First-principles data

Within ωB97M-V with measured sublimation enthalpies and rev-vdW-DF2's formation energy of the solid, the reaction CoCp(CO)2(g) + 2 SiH3CH3(g) → CoSi2(s) + C2H4(g) + 5/2 C2H2(g) + 2 CO(g) + 4 H2(g) (remark: this method missed its lab check) is found to have a reaction enthalpy at 298 K of 4.75 eV.
the reaction Ir(MeCp)(chd)(g) + 63/2 N2O(g) → Ir(s) + 12 CO2(g) + 63/2 N2(g) + 15/2 H2O(g) (chd: 1,3-cyclohexadiene) was studied in CCSD(T) with measured sublimation enthalpies, where its reaction enthalpy at 298 K equals -97.88 eV.
the reaction Ru(EtCp)2(g) + 37/3 O3(g) → Ru(s) + 14 CO2(g) + 9 H2O(g) was studied in ωB97M-V with measured sublimation enthalpies (remark: this method missed its lab check), where its reaction enthalpy at 298 K equals -102.49 eV.
Within CCSD(T) with measured sublimation enthalpies and rev-vdW-DF2's formation energy of the solid, the reaction Ru(acac)2(CO)2(g) + 4 [AlH(CH3)2]2(g) → RuAl6(s) + 2 Al(acac)(CH3)2(g) + 2 CO(g) + 4 H2(g) + 12 CH3(g) (acac: acetylacetonate) is found to have a reaction enthalpy at 298 K of 17.34 eV.
Within ωB97M-V with measured sublimation enthalpies and rev-vdW-DF2's formation energy of the solid, the reaction Ni(CH2CHCH2)Cp(g) + 4 SiH3Cl(g) → NiSi2(s) + CpH(g) + CH3CHCH2(g) + 2 SiCl2(g) + 5 H2(g) (remark: this method missed its lab check) is found to have a reaction enthalpy at 298 K of -0.17 eV.
Within CCSD(T) with measured sublimation enthalpies and rev-vdW-DF2's formation energy of the solid, the reaction Mo(C6H6)2(g) + 2 SiH4(g) → MoSi2(s) + 2 C6H6(g) + 4 H2(g) is found to have a reaction enthalpy at 298 K of -3.64 eV.
the reaction Ti(C6H6)2(g) + 3 [Al(CH3)2Cl]2(g) + 9/2 H2(g) → Al3Ti(s) + 3 Al(CH3)Cl2(g) + 2 C6H6(g) + 9 CH4(g) was studied in ωB97M-V with measured sublimation enthalpies and rev-vdW-DF2's formation energy of the solid (remark: this method missed its lab check), where its reaction enthalpy at 298 K equals -2.79 eV.
the reaction 2 TaI5(g) + 11 Al(CH3)3(g) → Ta2Al(s) + 10 Al(CH3)2I(g) + 13 CH3(g) was studied in ωB97M-V with measured sublimation enthalpies and rev-vdW-DF2's formation energy of the solid (remark: this method missed its lab check), where its reaction enthalpy at 298 K equals 15.89 eV.
the reaction Ti(N(CH3)2)4(g) + 2 SiH2I2(g) → TiSi2(s) + 4 CH3NCH2(g) + 2 H2(g) + 4 HI(g) was studied in ωB97M-V with measured sublimation enthalpies and rev-vdW-DF2's formation energy of the solid (remark: this method missed its lab check), where its reaction enthalpy at 298 K equals 5.89 eV.
Within CCSD(T) with measured sublimation enthalpies and rev-vdW-DF2's formation energy of the solid, the reaction 3 Ni(acac)2(g) + AlCl3(g) + 9/2 H2(g) → Ni3Al(s) + 6 CH3CCC(CH3)O(g) + 3 HCl(g) + 6 H2O(g) (acac: acetylacetonate) is found to have a reaction enthalpy at 298 K of 11.61 eV.
Within ωB97M(2) with measured sublimation enthalpies, the reaction 2 Zn(C2H5)2(g) + MoO2I2(g) → Mo(s) + 2 Zn(C2H5)I(g) + C2H4(g) + 2 CO(g) + 3 H2(g) (remark: the same calculation in ωB97M-V missed its lab check) is found to have a reaction enthalpy at 298 K of 1.28 eV.
Within ωB97M(2) with measured sublimation enthalpies and rev-vdW-DF2's formation energy of the solid, the reaction Ni(PF3)4(g) + SiH3N(CH3)2(g) → NiSi(s) + 4 PF3(g) + CH3NCH2(g) + 2 H2(g) (remark: the same calculation in ωB97M-V missed its lab check) is found to have a reaction enthalpy at 298 K of 3.95 eV.
the reaction Rh(EtCp)(cod)(g) + 15 HCOOH(g) → Rh(s) + 30 CO(g) + 51/2 H2(g) (cod: 1,5-cyclooctadiene) was studied in CCSD(T) with measured sublimation enthalpies, where its reaction enthalpy at 298 K equals 22.28 eV.
the reaction of gaseous TaF5 with 13/2 Si2H6(g) to give solid TaSi2, 5/4 SiF4(g) and 39/4 SiH4(g) was studied in ωB97M(2) with measured sublimation enthalpies and rev-vdW-DF2's formation energy of the solid (remark: the same calculation in ωB97M-V missed its lab check), where its reaction enthalpy at 298 K equals -4.53 eV.
Within ωB97M(2) with measured sublimation enthalpies and rev-vdW-DF2's formation energy of the solid, the reaction 3 IrCp(CO)2(g) + 10 SiH2I2(g) → Ir3Si5(s) + 3 CpH(g) + 5 SiI4(g) + 6 CO(g) + 17/2 H2(g) (remark: the same calculation in ωB97M-V missed its lab check) is found to have a reaction enthalpy at 298 K of -0.95 eV.
the reaction 3 Mo(C6H6)2(g) + SiH3CH3(g) → Mo3Si(s) + 37/6 C6H6(g) + 5/2 H2(g) was studied in ωB97M(2) with measured sublimation enthalpies and rev-vdW-DF2's formation energy of the solid (remark: the same calculation in ωB97M-V missed its lab check), where its reaction enthalpy at 298 K equals -4.49 eV.
the reaction W(C6H6)2(g) + 5 SiH2Cl2(g) → WSi2(s) + 3 SiCl2(g) + 6 C2H2(g) + 3 H2(g) + 4 HCl(g) was studied in ωB97M-V with measured sublimation enthalpies and rev-vdW-DF2's formation energy of the solid (remark: this method missed its lab check), where its reaction enthalpy at 298 K equals 16.47 eV.
the reaction Co(acac)2(g) + Al(C2H5)3(g) → CoAl(s) + 6 C2H4(g) + 4 CO(g) + 5/2 H2(g) (acac: acetylacetonate) was studied in ωB97M-V with measured sublimation enthalpies and rev-vdW-DF2's formation energy of the solid (remark: this method missed its lab check), where its reaction enthalpy at 298 K equals 6.39 eV.
the reaction Ni(CH2CHCH2)2(g) → Ni(s) + CH3CHCH2(g) + CH2CCH2(g) was studied in ωB97M(2) with measured sublimation enthalpies (remark: the same calculation in ωB97M-V missed its lab check), where its reaction enthalpy at 298 K equals 1.32 eV.
the reaction Nb(CH3)3Cl2(g) + 3/2 Si2H6(g) → NbSi2(s) + SiCl2(g) + 3 H2(g) + 3 CH4(g) was studied in ωB97M(2) with measured sublimation enthalpies and rev-vdW-DF2's formation energy of the solid (remark: the same calculation in ωB97M-V missed its lab check), where its reaction enthalpy at 298 K equals -4.13 eV.
the reaction Ti(N(CH3)2)2Cl2(g) + 1/2 [AlCl3]2(g) + 3/2 H2(g) → TiAl(s) + 2 CH3NCH2(g) + 5 HCl(g) was studied in CCSD(T) with measured sublimation enthalpies and rev-vdW-DF2's formation energy of the solid, where its reaction enthalpy at 298 K equals 8.60 eV.
the reaction Co(CO)3(NO)(g) + 3 H2O(g) → Co(s) + 3 CO2(g) + 3 H2(g) + NO(g) was studied in ωB97M-V with measured sublimation enthalpies (remark: this method missed its lab check), where its reaction enthalpy at 298 K equals -0.73 eV.
the reaction 4 Al(CH3)3(g) + RhCl3(g) → RhAl(s) + 3 Al(CH3)2Cl(g) + 6 CH3(g) was studied in ωB97M(2) with measured sublimation enthalpies and rev-vdW-DF2's formation energy of the solid (remark: the same calculation in ωB97M-V missed its lab check), where its reaction enthalpy at 298 K equals 1.39 eV.
the reaction Ru(C6H6)(chd)(g) + 1/3 Si3H8(g) → RuSi(s) + 2 C6H6(g) + 7/3 H2(g) (chd: 1,3-cyclohexadiene) was studied in ωB97M(2) with measured sublimation enthalpies and rev-vdW-DF2's formation energy of the solid (remark: the same calculation in ωB97M-V missed its lab check), where its reaction enthalpy at 298 K equals -1.97 eV.